{"compound": "TaMnIr6", "space_group": "#123", "system": "spins parallel", "method": "WC", "calculated bandgap [eV]": 0.00}
{"compound": "MgSc3Se", "space_group": "#65", "method": "LAK", "remark": "doubtful: it includes the strain energy of another functional's geometry", "E_form [eV/atom]": -0.44}
{"compound": "RbKC2O2", "space_group": "Cmcm", "system": "-3% uniaxial strain along [010]", "method": "HSE06", "CBM effective mass [m_e]": 0.62}
{"compound": "C12H8O4S4", "space_group": "C2221", "system": "-2.4% biaxial strain in the (001) plane", "method": "r²SCAN+D3(BJ)-ATM", "strain energy per atom [meV/atom]": 3.086, "average in-plane stress (tensile positive) [GPa]": -2.147}
{"compound": "La2PdPtGa2N2", "space_group": "P21/m", "method": "r2SCAN", "lattice parameter along the a axis [Å]": 7.908, "unit-cell parameter b [Å]": 3.959, "c lattice constant [Å]": 9.006, "calculated density [g cm⁻³]": 8.797, "mean nearest-neighbour distance [Å]": 2.178, "angle β between the conventional lattice vectors a and c [°]": 90.06}
{"compound": "HgMg4S5", "space_group": "I-4", "system": "+1.5% uniaxial strain along [110]", "method": "r2SCAN", "CBM effective mass [m_e]": 0.31}
{"compound": "MgV2S4", "space_group": "#44", "system": "at 4 GPa", "method": "HSE06", "calculated bandgap [eV]": 0.81}
{"compound": "CaCoSb2", "space_group": "#129", "method": "MACE-MPA-0 (machine-learned potential)", "remark": "without LO-TO splitting", "ω_max(Γ) [1/cm]": 207}
{"compound": "TaFe", "space_group": "#221", "system": "spins parallel", "method": "LDA", "DOS within ~0.4 eV of E_F [states/eV per atom]": 0.923, "spin polarization near the Fermi level [%]": 46.59, "largest local spin magnetic moment μ_spin [μ_B]": 0.950}
{"compound": "LaIrInGa4", "space_group": "#123", "method": "SG4", "calculated bandgap [eV]": 0.00}
{"compound": "Nb5Ir", "space_group": "C2/m", "method": "rev-vdW-DF2", "DOS within ~0.2 eV of E_F [states/eV per atom]": 0.604}
{"compound": "CaMg2S3", "space_group": "#71", "method": "DD-r²SCANH", "calculated bandgap [eV]": 4.85}
{"compound": "HfSn2Te6", "system": "freestanding sheet", "method": "PBEsol", "vacuum work function [eV]": 5.10}
{"compound": "Ni2AuCuIn2", "space_group": "#187", "method": "r²SCAN+rVV10", "E_form [eV/atom]": 0.06}
{"compound": "UIrSi", "space_group": "#62", "method": "PBEsol", "lattice parameter along the a axis [Å]": 6.614, "unit-cell parameter b [Å]": 4.225, "c lattice constant [Å]": 7.439, "calculated density [g cm⁻³]": 14.65, "mean nearest-neighbour distance [Å]": 2.589, "shortest center-to-vertex distance in the U coordination polyhedron [Å]": 2.811}
{"compound": "ScRhH6", "space_group": "#166", "method": "HSE06", "calculated E_g (direct) [eV]": 1.367}